Calculated properties

With r2SCAN, we obtain for Sc4Ir2Pt [R-3m] a states at Fermi level with spin-orbit coupling of 0.55 per eV per atom and a cohesive energy with spin-orbit coupling of 5.92 eV/atom.

With r2SCAN, we obtain for Cu4Au4Ge [I4/mmm] a states at Fermi level with spin-orbit coupling of 0.29 per eV per atom.

Calculations on Sc6As2Te3S [C2/m] with r2SCAN yield a states at Fermi level with spin-orbit coupling of 0.44 per eV per atom.

Calculations on La2Ni2Te [P-6m2] with r²SCAN+rVV10 yield a states at Fermi level with spin-orbit coupling of 0.95 per eV per atom.

Calculations on Fe2PdAu [P4/mmm] with r2SCAN yield a states at Fermi level with spin-orbit coupling of 0.58 per eV per atom.

With r2SCAN, we obtain for BaAgSn [Imm2] a states at Fermi level with spin-orbit coupling of 0.21 per eV per atom.

Calculations on Y2Ir2Sn [Immm] with r2SCAN yield a states at Fermi level with spin-orbit coupling of 0.59 per eV per atom.

With r2SCAN, we obtain for Y2Au2Al3 [C2/m] a states at Fermi level with spin-orbit coupling of 0.30 per eV per atom.

Calculations on TiWB3 [Cmcm] with r2SCAN yield a states at Fermi level with spin-orbit coupling of 0.26 per eV per atom and a cohesive energy with spin-orbit coupling of 6.97 eV/atom.

With r2SCAN, we obtain for Sc7As2Te2 [Imm2] a states at Fermi level with spin-orbit coupling of 0.50 per eV per atom.

Calculations on AuZn [P2/m] with r2SCAN yield a states at Fermi level with spin-orbit coupling of 0.23 per eV per atom.

Calculations on La2Ir3Ga [R-3m] with r2SCAN yield a states at Fermi level with spin-orbit coupling of 0.38 per eV per atom.

With r2SCAN, we obtain for Co5Ga3Sn2 [Cmcm] a states at Fermi level with spin-orbit coupling of 0.58 per eV per atom.

With r2SCAN, we obtain for Hf3RhIr2Al3 [P-62m] a states at Fermi level with spin-orbit coupling of 0.45 per eV per atom and a cohesive energy with spin-orbit coupling of 6.19 eV/atom.

With r2SCAN, we obtain for La3RuAu2 [Cmmm] a states at Fermi level with spin-orbit coupling of 0.64 per eV per atom.

Calculations on La2Au3Ga4Al [P-4m2] with r2SCAN yield a states at Fermi level with spin-orbit coupling of 0.36 per eV per atom.

With r2SCAN, we obtain for LaYPtCu [Amm2] a states at Fermi level with spin-orbit coupling of 0.74 per eV per atom and a cohesive energy with spin-orbit coupling of 4.98 eV/atom.

Calculations on ScPtCuSn [F-43m] with r2SCAN yield a states at Fermi level with spin-orbit coupling of 0.33 per eV per atom.

With r2SCAN, we obtain for Ru3Pt [P-6m2] a states at Fermi level with spin-orbit coupling of 0.77 per eV per atom and a cohesive energy with spin-orbit coupling of 5.86 eV/atom.

Calculations on MgHfZr2 [R3m] with r2SCAN yield a states at Fermi level with spin-orbit coupling of 1.12 per eV per atom and a cohesive energy with spin-orbit coupling of 4.66 eV/atom.

With r2SCAN, we obtain for ZrAuGaSn [Pmmm] a states at Fermi level with spin-orbit coupling of 0.39 per eV per atom.

Calculations on Ni4IrGa5 [P4/mmm] with r2SCAN yield a states at Fermi level with spin-orbit coupling of 0.38 per eV per atom.

Calculations on Ba4AsOTe [Cmcm] with r²SCAN+rVV10 yield a states at Fermi level with spin-orbit coupling of 0.58 per eV per atom.

With r2SCAN, we obtain for Nb2WGa2 [P4/mbm] a states at Fermi level with spin-orbit coupling of 0.27 per eV per atom.